Calculated properties

r²SCAN+rVV10 run on RhSbO4 [I4_1md], (100) slab finished: WF = 6.30 eV